| compound | symmetry | system | functional | remark | result |
|---|---|---|---|---|---|
| the reaction CH2OH* → CHOH* + H* on N/Ti-terminated TiN(100) | - | - | rev-vdW-DF2 | - | C-H distance in the transition state (breaking bond) 1.78 Å; magnitude of the transition state's imaginary frequency (rigid slab) 583 cm-1; net Bader charge on the adsorbate in the transition state -0.15 e; zero-point correction to the forward barrier -0.11 eV |
| bare (0001) face of ruthenium | - | reaction Ru(EtCp)(dmpd) → C14H19Ru* + H* (by C-H scission; Ru(EtCp)(dmpd) = (2,4-dimethylpentadienyl)(ethylcyclopentadienyl)ruthenium), 1.01 nm² slab cell, gas phase at 10 Pa | transition-state theory on rev-vdW-DF2//r²SCAN+rVV10 | this method missed its lab check on sticking probabilities; a lower path may exist; assumes that the H is carried off; crowded by its periodic images; the adsorbed molecule has a nearly broken bond | log10 of the net rate per site in s⁻¹, ignoring competing reactions (150 °C) -4.2; log10 of the net rate per site in s⁻¹, ignoring competing reactions (250 °C) -0.6; log10 of the net rate per site in s⁻¹, ignoring competing reactions (350 °C) 1.8; log10 of the net rate per site in s⁻¹, ignoring competing reactions (450 °C) 3.5 |
| gas-phase reaction BH2(CF3) → BH + CHF3 | - | - | ωB97M(2)//PBE0-D3(BJ) | not checked against measurements | reaction enthalpy at 298 K 338.2 kJ/mol |
| low-density amorphous structure of InGaZnO4 at 5.24 grams per cubic centimetre | - | O atom (of a hydroxyl; neighbours Ga at 1.89 Å (which has 4 O), Zn at 2.02 Å (4 O); H at 0.973 Å; 0.97 Å from the defect) at interstitial H (charge +1; as a hydroxyl; nearest metals Ga at 2.4 Å, Zn at 2.5 Å, Ga at 2.7 Å, Ga at 3.4 Å and Zn at 3.5 Å) | r²SCAN ΔSCF | a learned potential made the glass; without the cell's charged background, about 0.2 eV higher per unit of positive charge | core-level O 1s binding-energy shift (relative to its element's mean in the defect-free film) 1.35 eV |
| Ta2N | P-31m | fluorine trapped by the nitrogen vacancy, minimum-energy site among the crystallographically distinct N positions | r²SCAN+rVV10 on rescaled r²SCAN geometries | not checked against measurements; includes the vacancy's move to another kind of site | log10 of the vacancies per host atom needed to trap half of the F (100 °C) -12.7; log10 of the vacancies per host atom needed to trap half of the F (400 °C) -7.3; log10 of the vacancies per host atom needed to trap half of the F (800 °C) -4.8 |
| gaseous AlH2(OSiMe3)⁺ | - | doublet, cation of: dihydrido(trimethylsiloxo)aluminium | ωB97X-D3(BJ) | - | Al-H distance (center to ligand) 1.564 Å; Al-O distance 1.737 Å; H-Al-H angle 133 degrees; smallest H-Al-O angle 113 degrees; largest H-Al-O angle 114 degrees |
| amorphous HfO2 with 6.7 OH per nm² | - | reaction O-H* + HfCp2Cl2 → O-Hf(C5H5)2Cl* + HCl (HfCp2Cl2 = dichlorobis(cyclopentadienyl)hafnium) at a full inhibitor layer of bis(dimethylamino)dimethylsilane (bound by SiMe2(NMe2)2 + H* → SiC4H12N* + C2H7N; 1.7 per nm²), less one molecule per cell,, 1.19 nm² cell, gas at 10 Pa | transition-state theory on r²SCAN+rVV10 | not checked against measurements; from a constrained structure, not a true saddle; one patch of a glass that a learned potential made; with estimated vibrations | log10 of the net rate per site in s⁻¹, ignoring competing reactions (150 °C) -2.8; log10 of the net rate per site in s⁻¹, ignoring competing reactions (250 °C) -1.7; log10 of the net rate per site in s⁻¹, ignoring competing reactions (350 °C) -1.5 |
| TiSi2 | Fddd | freestanding 0.5 nm thick membrane with (111) surface orientation, made, 8-atomic-layer slab, Si termination on both sides, each truncated 0.28 Å above the underlying Si layer, axes chosen so that a < b < c | PBEsol on rescaled r²SCAN geometries | partly reconstructed from the ideal cut | density of states at the Fermi level 0.492 states/(eV atom) |
| NbPS | Immm | structure optimized with r2SCAN, axes chosen so that c > b > a | hybrid DFT (HSE06) | - | ballistic conductance per area (across the (111) plane) 0.304 ×10¹⁵ S/m² |
| bare W(110) | - | reaction Hf(MeCp)2Me(OMe) → Hf(MeCp)2(OMe)* + Me* (Hf(MeCp)2Me(OMe) = methoxo(methyl)bis(methylcyclopentadienyl)hafnium) at a full inhibitor layer of pyridine (bound by pyridine → C5H4N* + ½ H2; 4.7 per nm²), 1.48 nm² cell, gas at 10 Pa | transition-state theory on r²SCAN+rVV10 | not checked against measurements; from a constrained structure, not a true saddle; with estimated vibrations | log10 of the prefactor of the reaction from the adsorbed state in s⁻¹ (250 °C) 9.7; log10 of the rate constant of the reaction from the adsorbed state in s⁻¹ (250 °C) -34.7 |
| the gas-phase dissociation CuCp(NMe3)⁻ (in loosely held pieces) → Cu(NMe3)⁻ (as loosely held pieces) + Cp | - | - | ωB97M-V//ωB97X-D3(BJ) | not checked against measurements; the ion is at best metastable; a dipole-bound anion wouldn't show in this basis | dissociation energy at 0 K 2.05 eV |
| amorphous indium gallium zinc oxide with an atomic ratio of In:Ga:Zn = 10:1:1 | - | Ga atom (with a share of the trapped electrons; neighbours O at 1.84, 1.85 and 1.94 Å; nearest metal In at 2.81 Å; 2.66 Å from the defect) at interstitial H (charge -1; as a hydroxyl; nearest metals In at 2.6 Å, Ga at 2.7 Å, In at 2.7 Å, In at 2.7 Å and In at 2.8 Å) | HSE06 ΔSCF on r²SCAN geometries | not checked against measurements; a learned potential made the glass; it may ionize in a larger cell; metals trap two of the electrons, and in HSE06 such forms are almost never as stable as charge +1; without the cell's charged background, about 0.2 eV higher per unit of positive charge | core-level Ga 2p binding-energy shift (relative to its element's mean in the defect-free film) -0.74 eV |
| amorphous In-Ga-Zn oxide (In:Ga:Zn = 3:1:2) | - | O atom (bonded to 1 In and 3 Zn; to 1 In and 2 Zn without the defect; 2.58 Å from the defect) at an O vacancy holding one H (charge +1; as H on metal; the missing O was bonded to 2 In and 2 Zn; nearest metals Zn at 1.8 Å, In at 2.1 Å, In at 2.5 Å, Zn at 2.6 Å and In at 3.1 Å) | LAK on r²SCAN geometries | such values missed their lab check; a learned potential made the glass | quadrupole coupling C_Q of ¹⁷O -3.19 MHz |
| zincblende GeSi | - | Ni_Ge | r²SCAN with HSE06 band edges | this method missed its lab check on levels | zero phonon line (electron capture at charge 0) 0.59 eV |
| gas-phase ion-pair formation e⁻ + GaMe3(AsH3) → GaMe2(AsH3)⁺ + CH3⁻ + e⁻ | - | - | ωB97M-V//ωB97X-D3(BJ) | not checked against measurements | thermochemical threshold energy at 0 K 8.46 eV |
| Ru-decorated Σ5 (310)[001] symmetric tilt GB in face-centred cubic Cu | - | substitutional at Cu site, 4.95 solute atoms/nm² | DFT (LDA) | the functionals differ on the solute's moment | magnetic moment of the Ru solute 0.00 μB |
| the aqueous cleavage of the Si-N bond of Si(NH2)3-NHSiH3 (a cluster model of silicon nitride) by H3PO4 with H3O⁺ | - | 3 further explicit waters, etchant at 1 mol/L, its parts already together, associative path | ωB97M-V/SMD//B3LYP-D4 | this method missed its lab check; the change with temperature is unreliable; probably overstates the barrier, as another protonated group would leave first; ωB97M-V's Si-N barriers are far below those from measured etch rates | Gibbs energy barrier at 80 °C (largest rise from the reactants or any minimum reached first) 41.8 kJ/mol; log10 of the Eyring rate per bond in s⁻¹ (80 °C, 1 mol/L of preassociated etchant) 6.7; Gibbs energy barrier at 160 °C (largest rise from the reactants or any minimum reached first) 41.2 kJ/mol; log10 of the Eyring rate per bond in s⁻¹ (160 °C, 1 mol/L of preassociated etchant) 8.0 |
| adsorbate-free Co (0001) facet | - | surface Co atom (bonded to 9 Co, and to 2 C of the adsorbate; 0.1 Å above the adsorbate-free surface's top heavy atom; one of 2 alike) beside reacted MgCp2 (split into C5H5Mg (on Co) and C5H5 (on Co)), areal coverage of 1.19 per square nanometer | r²SCAN ΔSCF on r²SCAN+rVV10 geometries | its lab check passed, but had no case like this; other products may be lower; about the mean of a spin-split line | core-level Co 2p3/2 binding-energy shift (relative to the substrate's own line) -0.13 eV; initial-state part of the Co 2p3/2 shift (relative to the substrate's own line) -0.20 eV; final-state (screening) part of the Co 2p3/2 shift (relative to the substrate's own line) 0.07 eV |
| one F atom replacing one O atom in amorphous In-Zn oxide (In:Zn atomic ratio 1:5) | - | charge -1, as a fluoride ion, with two electrons trapped near it, with F bonded to Zn at 2.03 Å, Zn at 2.13 Å, Zn at 2.29 Å | DFT (r2SCAN) | a learned potential made the glass; the ion has left its site, so it's more like an interstitial near a neutral vacancy; in a larger cell the conduction band may take its electrons | highest harmonic wavenumber of the defect's atoms, with the host held 314 cm-1; Bader charge of that F -0.81 e |
| gas-phase reaction Hf(iBu)Cl3 → HfHCl3 + Me2C=CH2 | - | - | transition-state theory on PBE0-D3(BJ) | not checked against measurements; the saddle lies below the separated products | log10 of the high-pressure rate constant in s⁻¹ (200 °C) 1.3; log10 of the high-pressure rate constant in s⁻¹ (300 °C) 3.4; log10 of the high-pressure rate constant in s⁻¹ (400 °C) 4.9 |
| single gas-phase pair of neutral Zn and Xe atoms | - | lowest electronic state found, relative to the separated-atom limit | scalar-relativistic r²SCAN | not checked against measurements | interaction energy (3.5 Å apart) 0.057 eV; interaction energy (3.75 Å apart) 0.020 eV |
| Si(111), with one Cl on each top Si atom, after replacing 7.8 Cl per nm² by F | - | removal of one surface atom as SiF(g), 1.15 nm² cell | rev-vdW-DF2//r²SCAN+rVV10 | not checked against measurements; an upper bound | removal energy (at the easiest site found, with any ligands taken from the surface) 5.43 eV |
| Pt in place of one Mo atom in the top plane of the Mo(110) surface | - | - | rev-vdW-DF2 | this method missed its lab check on pure metals | substitution energy (Pt taken from solid Pt, Mo returned to solid Mo) -0.93 eV; segregation energy (from the like site 4.4 Å deep, negative if this site is favored) -1.27 eV |
| adsorbed layer of bromine atoms on the mixed Mo–N termination of beta-Mo2N(001) | - | 1.08 nm² surface supercell | rev-vdW-DF2 | not checked against measurements | mean formation energy per adsorbate (8.3 per nm², against Br2(g)) -2.10 eV; mean formation energy per adsorbate (9.3 per nm², against Br2(g)) -1.99 eV; mean formation energy per adsorbate (11.1 per nm², against Br2(g)) -1.57 eV |
| the gas-phase ligand exchange MoOF4 + Al(CH3)3 → MoO(CH3)F3 + Al(CH3)2F | - | - | transition-state theory with Eckart tunneling on ωB97M-V//ωB97X-D3(BJ) | not checked against measurements; overstated, as the saddle lies below the reactants | log10 of the rate constant in cm³ molecule⁻¹ s⁻¹ (100 °C, high-pressure limit) -9.5; log10 of the rate constant in cm³ molecule⁻¹ s⁻¹ (200 °C, high-pressure limit) -9.6; log10 of the rate constant in cm³ molecule⁻¹ s⁻¹ (300 °C, high-pressure limit) -10.0; log10 of the rate constant in cm³ molecule⁻¹ s⁻¹ (400 °C, high-pressure limit) -10.5 |
| B-doped wurtzite GaN with B on 4.17% of cation sites | - | film orientation (0001), -2% biaxial strain, Ga46B2N48 simulation cell, one quasi-random structure | DFT-PBEsol | the same calculation in r2SCAN+rVV10 missed its lab check | optical permittivity perpendicular to c 5.66; optical permittivity along c 6.04 |
| La_i in amorphous SiO2 | - | charge state +2, E_F at midgap, averaged over the lowest-energy site of each cell | DD-PBE0 on r²SCAN geometries | not checked against measurements; a learned potential made the glass; charge or spin leaves the guest in some cells | solution energy (against a free La atom) -5.56 eV |
| bare RuAl (110) substrate | - | surface Al atom (bonded to 6 Ru and 3 Al, and to Cl of the adsorbate; level with the adsorbate-free surface's top heavy atom) beside reacted SiHCl3 (split into Cl2Si (on Ru), H (on Ru) and Cl (on Al and Ru)), areal coverage of 1.00 per square nanometer | r²SCAN+rVV10 | other products may be lower | shortest bond length Al-Ru 2.53 Å; longest bond length Al-Ru 2.67 Å; shortest bond length Al-Al 2.92 Å; longest bond length Al-Al 2.97 Å; bond length Al-Cl (to the adsorbate) 2.43 Å |
| single W atom on S-deficient freestanding monolayer 1H-NbS2, one S atom removed from the top surface | - | - | RPBE on rev-vdW-DF2 geometries | not checked against measurements; a lower state that displaces an atom of the sheet isn't counted | barrier to pass through the sheet from its deepest site 1.18 eV |
| cleavage of hydrogen from surface-bound WO(OH)Cl2, with WO2Cl2 and H both staying adsorbed, on tetragonal WSi2(112) terminated by silicon | - | - | harmonic transition-state theory on rev-vdW-DF2 | this method missed its lab check on barriers | log10 of the backward rate constant in s⁻¹ (300 °C, per site at unit coverages) -1.3 |
| Al3Hf | I4/mmm | N_Al, Al 2b site, D0_22 structure | DFT-PBEsol | not checked against measurements | formation energy relative to that of N's most stable site (extreme Al-rich limit, where a native defect costs no energy) 1.41 eV; formation energy relative to that of N's most stable site (extreme Hf-rich limit, where a native defect costs no energy) 0.67 eV; formation energy relative to that of N's most stable site (chemical potentials midway between their two extremes) 1.04 eV |
| scandium-doped GaN, hexagonal BN-like polymorph with planarity enforced, 50% cation-site doping | - | wz (0001) in-plane lattice, ε_∥ = +1%, 1 SQS, Ga24Sc24N48 | HSE06 on r²SCAN+rVV10 geometries | not checked against measurements | energy relative to the wurtzite film 136.4 meV per formula unit |